{"compound": "dissociation of adsorbed MoF6 into adsorbed MoF5 and F on Mo(110)", "method": "rev-vdW-DF2", "remark": "the saddle is mainly another motion than the bond's breaking", "Mo-F bond length in the transition state (breaking bond) [Å]": 3.35, "magnitude of the TS imaginary frequency with the slab atoms held fixed [cm-1]": 28, "total net Bader charge of the adsorbed species in the TS geometry [e]": -1.51, "change in forward activation energy on including zero-point energy [eV]": -0.02}
{"compound": "a-InGaZnO (In:Ga:Zn = 1:3:2)", "system": "O atom (bonded to 2 Ga and 1 Zn; to 2 Ga without the defect; 3.32 Å from the defect) at an O vacancy (charge 0; the missing O was bonded to 1 In, 1 Ga and 1 Zn; nearest metals Zn at 1.5 Å, Ga at 1.6 Å, In at 2.5 Å, Ga at 3.1 Å and Ga at 3.1 Å)", "method": "LAK on r2SCAN geometries", "remark": "such values missed their lab check; a learned potential made the glass", "¹⁷O quadrupole coupling constant (C_Q) [MHz]": 4.62}
{"compound": "AlN(10-10) surface with each top-layer Al capped by one NH2 and each top-layer N by one H", "system": "band of the scissor of NH2 bonded to Al (4 modes per cell) at the reacting site before the step N-H* + Hf(NMe2)4 → N-Hf(NMe2)3* + HNMe2, 0.9 nm² supercell", "method": "rev-vdW-DF2", "mean harmonic wavenumber weighted by IR intensity [cm-1]": 1520}
{"compound": "fourth transition state in the aqueous cleavage of the Si-N bond of Si(NH2)F2-NH2 (a cluster model of silicon nitride) by water", "system": "3 further explicit waters, in pure water, associative path; at this point: Si-N breaks", "method": "B3LYP-D4/C-PCM", "internuclear distance of the scissile Si–N bond to the leaving group [Å]": 3.172, "magnitude of the imaginary wavenumber [cm-1]": 83}
{"compound": "Ru", "space_group": "P63/mmc", "system": "Hf substituting for Ru at the (10-12) coherent twin boundary", "method": "PBEsol on r2SCAN geometries", "remark": "not checked against measurements", "E_seg at the tighter in-plane site of the fault, negative for binding [eV]": 0.242, "minimum segregation energy among sites near the fault, negative if attractive [eV]": -0.946}
{"compound": "gaseous GeCl4(py)⁺", "system": "doublet, in loosely held pieces, cation of: tetrachloro(pyridine)germanium", "method": "ωB97X-D3(BJ)", "remark": "DFT may falsely share the charge between the ion's pieces", "Hirshfeld charge q(Ge) [e]": 0.44, "minimum Hirshfeld charge on a single Cl atom [e]": -0.07, "max. Hirshfeld charge on one Cl atom [e]": 0.01, "Hirshfeld spin population on the Ge atom": 0.01, "lowest Hirshfeld atomic spin density among the Cl atoms": 0.00, "maximum Hirshfeld atomic spin population for Cl": 0.25}
{"compound": "4H-SiC", "space_group": "P63mc", "system": "Al on Si's site next to interstitial H, 4H polytype, charge -1, spin 1/2, on the quasi-cubic site of Si, about Cs symmetry, nucleus: Si with 4 C at 1.89 to 1.91 Å and 1 H at 2.02 Å, 2.02 Å from the atom with the most spin", "method": "PBEsol on HSE06 geometries", "remark": "this charge is never the stable one; the isotropic part lacks core polarization", "isotropic HFCC of ²⁹Si [MHz]": -36.5, "²⁹Si dipolar hyperfine coupling T (A∥ = a_iso + 2T) [MHz]": 0.20}
{"compound": "low-density a-InGaZnO4 model with ρ = 5.24 g·cm⁻³", "system": "O atom (neighbours Ga at 1.82 Å (which has 3 O), Zn at 2.01 Å (4 O), In at 2.06 Å (6 O); 2.92 Å from the defect) at an O vacancy (charge +1; the missing O was bonded to 1 Ga and 2 Zn; nearest metals Ga at 1.8 Å, Zn at 2.0 Å, Zn at 2.2 Å, Zn at 3.0 Å and Ga at 3.6 Å)", "method": "HSE06 on r2SCAN geometries", "remark": "not checked against measurements; a learned potential made the glass; this form is never the stable one in HSE06", "A_iso(¹⁷O) [MHz]": -55.3, "principal ¹⁷O hyperfine coupling constant of smallest magnitude [MHz]": -36.3, "¹⁷O hyperfine coupling A_yy (intermediate-magnitude principal value) [MHz]": -36.9, "principal value of A(¹⁷O) with the largest magnitude [MHz]": -92.5}
{"compound": "CFCOH adsorbed on Rh(211)", "method": "rev-vdW-DF2", "remark": "this method missed its lab check", "adsorption energy, with more negative values meaning stronger binding [eV]": -4.71, "formation energy relative to H2O(g), CH4(g), HF(g) and H2(g) [eV]": 2.43}
{"compound": "gas-phase dissociative electron attachment e⁻ + AlH2(nBu) → AlH(nBu) + H⁻", "method": "PBE0-D3(BJ)//ωB97X-D3(BJ)", "remark": "not checked against measurements", "thermodynamic threshold (T = 0 K) [eV]": 2.81}
{"compound": "sinoite (Si2N2O)", "system": "complex formed by B at the Si position and P at the Si position, charge 0, atom: P with 1 O at 1.48 Å and 3 N at 1.68 Å, part of the defect", "method": "PBEsol ΔSCF on r2SCAN geometries", "remark": "such values missed their lab check, which had only other elements", "P 2p XPS chemical shift vs. P on the Si site (q = +1) [eV]": -1.84}
{"compound": "wurtzite-type Al0.67Sc0.33N with gallium substituted on 8.33% of the cation sites", "system": "(0001) film, 0% biaxial strain, one Al28Sc16Ga4N48 SQS", "method": "DFT-LDA", "remark": "the same calculation in r2SCAN+rVV10 missed its lab check", "ε_∞,⊥": 5.45, "ε_∞ parallel to c": 5.75}
{"compound": "gaseous GeH2(GeH3)", "system": "name: (germyl)dihydridogermanium", "method": "ωB97X-D3(BJ)", "ZPE [eV]": 1.030, "harmonic frequency of the softest vibrational mode [cm-1]": 113, "highest harmonic vibrational frequency [cm-1]": 2188}
{"compound": "ZnF2(110) with one added ZnF2 unit", "system": "added Zn atom (originally bonded to 5 F), 1.65 nm² cell", "method": "r2SCAN+rVV10", "Bader charge q of the zinc atom [e]": 1.50, "shortest surface bond of the Zn atom [Å]": 1.90}
{"compound": "α-cristobalite SiO2(101) with 2.4 OSiMe3 and 2.4 OH per nm²", "system": "C atom (bonded to 3 H and Ga; one of 3 alike) of intact adsorbed GaMe3, coverage 0.61 per nm²", "method": "PBEsol ΔSCF on r2SCAN+rVV10 geometries", "remark": "its lab check passed, but had no case like this; one of several forms of this termination", "C 1s binding energy (referenced to the vacuum level of the adsorbate-free surface, calibrated to one measured line) [eV]": 288.14}
{"compound": "S replacing Ni at the Σ7 (321) symmetric tilt boundary about [-111] in CsCl-type NiAl", "system": "area per solute atom of 0.92 nm²", "method": "DFT (PBEsol)", "remark": "not checked against measurements", "free-surface minus interface segregation energy per solute atom (Rice-Wang, negative = embrittling), with the solute at its as-cleaved surface site [eV]": -1.73}
{"compound": "Ba-substituted perovskite SrTiO3 (5 Ba on Sr sites per 8 formula units)", "system": "a single stress-free quasirandom cell with Cm symmetry, pseudocubic lattice constants a ≤ b ≤ c", "method": "DFT (PBEsol)", "remark": "not checked against measurements", "cell length a [Å]": 3.951, "unit-cell edge length b [Å]": 3.954, "lattice parameter c [Å]": 3.954, "volume per f.u. [Å3]": 61.78, "average cation–anion–cation bond angle between linked octahedra [degrees]": 173.4, "maximum lattice angle deviation from 90° [degrees]": 0.1}
{"compound": "HBr/m-HfO2(-111) at a coverage of 5.3 HBr per nm², starting from the clean surface", "system": "reaction HBr(g) → HBr(surface, split or whole), surface unit cell of 1.31 nm²", "method": "HSE06//r2SCAN+rVV10", "remark": "not checked against measurements; a rebuilt layer, which a real surface needn't reach", "mean differential reaction energy over the range from zero to this coverage [eV]": -1.33, "mean energy change of the reaction on going from 3.1 nm⁻² to this coverage [eV]": -0.82}
{"compound": "(0001) surface of cobalt carrying 1.2 I per nm² on the terrace", "system": "etch step *CoI + *I → CoI2(g) (the Co is an adatom, and takes I from the terrace), surface unit cell of 0.84 nm²", "method": "r2SCAN+rVV10", "zero-point energy correction to the barrier height [eV]": 0.00}
{"compound": "bare Cu(111) surface", "system": "inhibitor layer of 1,3-dimethylimidazol-2-ylidene (bound by IMe → C5H7N2* + ½ H2), 1.48 nm² surface unit cell", "method": "RPBE//r2SCAN+rVV10", "remark": "r2SCAN+rVV10 missed its lab check on layers' densities and losses", "saturation coverage θ_sat (filled until no sites remain or further molecules gain over 0.8 eV less than the first) [molecules per nm²]": 2.7}
{"compound": "a-Al2O3 with a surface OH coverage of 7.2 per nm²", "system": "Mo(CO)6 adsorbed on a full inhibitor layer of 1,3-dimethylimidazol-2-ylidene (bound by IMe → IMe*; 0.9 per nm²), 1.11 nm² slab cell, gas phase at 10 Pa", "method": "transition-state theory on rev-vdW-DF2//r2SCAN+rVV10", "remark": "not checked against measurements; one patch of a glass that a learned potential made; the slab has a lower form; with estimated vibrations", "common logarithm of the fraction of sites occupied by the intact molecule at equilibrium at 250 °C, disregarding reactions": -6.8}
{"compound": "the Σ51 (117)[1-10] symmetric tilt grain boundary in bcc W", "method": "PBEsol + Landauer transport", "remark": "the same calculation in r2SCAN missed its lab check", "specific resistance [fΩ m²]": 1.01, "mean electron reflectivity [%]": 49.1, "G/A (Landauer) [×10¹⁵ S/m²]": 0.4881}
{"compound": "non-crystalline In-Zn oxide of metal composition In:Zn = 1:1", "system": "O atom (bonded to 2 In and 2 Zn; 3.38 Å from the defect) at an O vacancy (charge +2; the missing O was bonded to 2 In and 1 Zn; nearest metals In at 2.1 Å, Zn at 2.2 Å, In at 2.3 Å, Zn at 2.9 Å and In at 2.9 Å)", "method": "HSE06 on r2SCAN geometries", "remark": "such values missed their lab check; a learned potential made the glass; the sign means little, as η is near 1", "¹⁷O quadrupole coupling constant (C_Q) [MHz]": -2.10}
{"compound": "Pca21-phase ZrO2 with germanium on 6.25% of its cation sites and charge-uncompensated vacancies on 1.56% of its O sites", "system": "fully relaxed, single Zr30Ge2O63 SQS", "method": "DFT (PBEsol)", "remark": "not checked against measurements", "a-axis lattice parameter [Å]": 5.271, "cell parameter b [Å]": 5.039, "lattice constant c [Å]": 5.075}
{"compound": "gas-phase reaction Ru(chd)(CO)2 + Si(OH)(OSiH3)3 → RuH(OSi(OSiH3)3)(chd)(CO)2", "system": "second reactant: a molecular model of a lone silanol; surface modeled: silica; chd: 1,3-cyclohexadiene", "method": "PBE0-D3(BJ)//ωB97X-D3(BJ)", "remark": "not checked against measurements; part of the path wasn't followed, so the barrier may be higher", "activation enthalpy ΔH‡ at 298 K for the singlet pathway from isolated reactants [kJ/mol]": 63.6}
{"compound": "tetragonal (P42/nmc) Hf0.5Zr0.5O2 with In on 12.5% of the cation sites and Nb on 12.5% of the cation sites", "system": "stress-free, one quasi-random Hf12Zr12In4Nb4O64 cell", "method": "DFT-LDA", "remark": "the same calculation in r2SCAN+rVV10 missed its lab check; the cell is held, and may deform if free; linear only in small fields; functionals disagree widely", "one third of the trace of the static dielectric tensor at fixed strain": 76.7, "lowest principal low-frequency permittivity at constant strain, electronic plus ionic": 18.9, "intermediate principal static dielectric constant (strain-clamped)": 64.4, "largest principal static ε_r at constant strain": 146.8}
{"compound": "amorphous Si3N4 with 4.3 NH2 and 4.3 NH per nm², carrying the product of RuO4 → RuO4* (with new covalent bonds)", "system": "reaction RuO2(μ-O)2* + H2 → RuHO(OH)(μ-O)2*, 1.16 nm² cell, gas at 10 Pa", "method": "transition-state theory on HSE06-D3(BJ)//r2SCAN+rVV10", "remark": "not checked against measurements; a spin crossing wasn't calculated; its edge-sharing tetrahedra may be unusually reactive; one patch of a glass that a learned potential made; the precursor's own reaction is doubtful; the product can fall back, so it assumes a further step that takes 1 s; the slab has a lower form; with estimated vibrations", "log10 of net reaction events per site per second at 150 °C, disregarding competing reactions": -10.9, "log10 of net reaction events per site per second at 250 °C, disregarding competing reactions": -10.9, "log10 of net reaction events per site per second at 350 °C, disregarding competing reactions": -10.9, "log10 of net reaction events per site per second at 450 °C, disregarding competing reactions": -10.9}
{"compound": "alpha-Ga2O3", "space_group": "R-3c", "system": "Cu in an interstitial position", "method": "r2SCAN meta-GGA", "nearest-neighbour Cu–O distance, charge state +3 [Å]": 1.97, "nearest-neighbour Cu–O distance, charge state +2 [Å]": 1.97, "nearest-neighbour Cu–O distance, charge state +1 [Å]": 2.05}
{"compound": "aqueous Ge-Si scission with HF2⁻ as the etching species (GeH(SiH3)(OH)-SiH3 cluster for SiGe)", "system": "3 additional explicit water molecules, 1 M etchant, direct pathway without adduct formation", "method": "r2SCAN-D4/SMD//B3LYP-D4", "remark": "this method missed its lab check; ωB97M-V's barriers for Ge and SiGe are far above those from measured etch rates", "Gibbs free energy barrier at 25 °C (largest rise from the reactants or any preceding minimum) [kJ/mol]": 134.3, "decadic logarithm of the Eyring–Polanyi rate per bond in s⁻¹ at 25 °C with etchant at 1 mol dm⁻³": -10.7}
{"compound": "the gas-phase dissociative electron attachment e⁻ + Co(CO)(NO) → Co(NO)⁻ + CO", "method": "ωB97M-V//ωB97X-D3(BJ)", "remark": "not checked against measurements; unsure, as CCSD(T) disagrees; spin-contaminated", "thermodynamic threshold (T = 0 K) [eV]": 0.31}
{"compound": "Na adatom on a free-standing 1H-MoTe2 monolayer with a V_Te2 column vacancy (top and bottom Te of the same column missing)", "method": "RPBE on r2SCAN+rVV10 geometries", "remark": "not checked against measurements", "activation energy for penetration of the sheet from the site where it lands [eV]": 1.84}
{"compound": "gas-phase reaction Al(iPr)3 → AlH(iPr)2 + propene", "method": "transition-state theory on PBE0-D3(BJ)", "remark": "not checked against measurements; the saddle lies below the separated products", "log10(k∞/s⁻¹) at 200 °C": 0.0, "log10(k∞/s⁻¹) at 300 °C": 2.2, "log10(k∞/s⁻¹) at 400 °C": 3.8}